[DFT (r2SCAN)] amorphous InGaZnO4, O atom (bonded to 1 In, 1 Ga and 1 Zn; to 1 In, 1 Ga and 2 Zn without the defect; 2.33 Å from the defect) at an O vacancy with one H 2.3 Å away (charge -1; as H on metal; the missing O was bonded to 3 In and 1 Ga; the metals nearest to the vacant site are In at 1.9 Å, In at 1.9 Å, Ga at 2.1 Å, In at 2.6 Å and Ga at 3.6 Å) (remark: such values missed their lab check; a learned potential made the glass; it may ionize in a larger cell; metals trap two of the electrons, and in HSE06 such forms are almost never as stable as charge +1): ¹⁷O QCC (C_Q) = 4.40 MHz, η_Q = 0.41
[DFT (r2SCAN)] amorphous InGaO_x (In/Ga = 1/1), O atom (neighbours In at 2.22 Å (which has 5 O), In at 2.24 Å (5 O), Ga at 2.24 Å (5 O), In at 2.30 Å (5 O); 2.42 Å from the defect) at an O vacancy (charge +2; the missing O was bonded to 2 In and 1 Ga; nearest metals In at 1.9 Å, In at 2.3 Å, Ga at 2.6 Å, Ga at 3.1 Å and In at 3.2 Å) (remark: such values missed their lab check; a learned potential made the glass): ¹⁷O QCC (C_Q) = -3.32 MHz, η_Q = 0.70
[DFT (r2SCAN)] amorphous InGaO_x (In/Ga = 2/1), O atom (bonded to 1 In and 2 Ga; 3.13 Å from the defect) at an O vacancy (charge 0; the missing O was bonded to 2 In and 1 Ga; nearest metals In at 1.9 Å, In at 2.1 Å, Ga at 2.2 Å, In at 3.6 Å and In at 3.6 Å) (remark: such values missed their lab check; a learned potential made the glass; it may ionize in a larger cell): ¹⁷O QCC (C_Q) = 6.11 MHz, η_Q = 0.45
[LAK on r²SCAN geometries] amorphous In-Ga-Zn oxide (In:Ga:Zn = 1:4:1), O atom (bonded to 3 Ga and 1 Zn; to 2 Ga and 1 Zn without the defect; 3.21 Å from the defect) at interstitial H (charge +1; as a hydroxyl; nearest metals Ga at 2.3 Å, Ga at 2.4 Å, Ga at 2.7 Å, Ga at 3.0 Å and Ga at 3.0 Å) (remark: such values missed their lab check; a learned potential made the glass): ¹⁷O QCC (C_Q) = -3.25 MHz
[DFT (r2SCAN)] amorphous InZnO_x (In/Zn = 1/5), O atom (bonded to 1 In and 3 Zn; 2.28 Å from the defect) at interstitial H (charge +1; as a hydroxyl; nearest metals Zn at 2.4 Å, Zn at 2.4 Å, Zn at 2.5 Å, Zn at 2.8 Å and Zn at 2.8 Å) (remark: such values missed their lab check; a learned potential made the glass): ¹⁷O QCC (C_Q) = -2.84 MHz, η_Q = 0.24
[LAK on r²SCAN geometries] amorphous In-Ga-Zn-O (In:Ga:Zn = 2:3:1), O atom (bonded to 2 In and 1 Ga; 3.05 Å from the defect) at interstitial H (charge -1; as H on metal; nearest metals In at 1.8 Å, In at 2.1 Å, Ga at 2.7 Å, Ga at 2.8 Å and In at 3.2 Å) (remark: such values missed their lab check; a learned potential made the glass; the structure isn't a minimum in HSE06; usually not the lowest form at this charge; includes a lasting rearrangement of the glass; the sign means little, as η is near 1): ¹⁷O QCC (C_Q) = -3.28 MHz
[DFT (r2SCAN)] amorphous In-Ga-Zn-O (In:Ga:Zn = 10:1:1), O atom (bonded to 3 In; 3.74 Å from the defect) at interstitial H (charge +1; as a hydroxyl; nearest metals Zn at 2.5 Å, In at 2.8 Å, In at 2.9 Å, In at 2.9 Å and In at 3.0 Å) (remark: such values missed their lab check; a learned potential made the glass): ¹⁷O QCC (C_Q) = 5.76 MHz, η_Q = 0.60
[r²SCAN with semicore states] Ga2O3 in the amorphous phase, O atom (bonded to 3 Ga at 1.89 to 1.95 Å), defect-free, quenched sample 8 (remark: such values missed their lab check; a learned potential made the glass): ¹⁷O QCC (C_Q) = 5.87 MHz
[r²SCAN with semicore states] amorphous GaZnO_x (Ga/Zn = 2/1), O atom (bonded to 2 Ga and 1 Zn at 1.82 to 2.08 Å), defect-free, quenched sample 3 (remark: such values missed their lab check; a learned potential made the glass): ¹⁷O QCC (C_Q) = 4.58 MHz
[LAK on r²SCAN geometries] amorphous In-Ga-Zn oxide (In:Ga:Zn = 3:2:1), O atom (bonded to 3 In; 3.56 Å from the defect) at an O vacancy (charge +2; the missing O was bonded to 1 In, 2 Ga and 1 Zn; nearest metals Zn at 2.4 Å, Ga at 2.5 Å, In at 2.8 Å, Ga at 2.9 Å and Ga at 3.5 Å) (remark: such values missed their lab check; a learned potential made the glass; the sign means little, as η is near 1): ¹⁷O QCC (C_Q) = 5.23 MHz
[LAK on r²SCAN geometries] amorphous In-Ga-Zn-O (In:Ga:Zn = 2:1:2), O atom (bonded to 2 In and 1 Zn; 2.76 Å from the defect) at an O vacancy with one H 2.1 Å away (charge -1; as H on metal; the missing O was bonded to 3 In and 1 Zn; the metals nearest to the vacant site are Zn at 1.7 Å, In at 1.7 Å, In at 2.1 Å, In at 2.6 Å and Zn at 3.6 Å) (remark: such values missed their lab check; a learned potential made the glass; it may ionize in a larger cell; metals trap two of the electrons, and in HSE06 such forms are almost never as stable as charge +1): ¹⁷O QCC (C_Q) = 4.83 MHz
[r²SCAN with semicore states] amorphous GaZnO_x (Ga/Zn = 1/1), O atom (bonded to 1 Ga and 3 Zn at 1.90 to 1.98 Å), defect-free, quenched sample 6 (remark: such values missed their lab check; a learned potential made the glass): ¹⁷O QCC (C_Q) = 2.73 MHz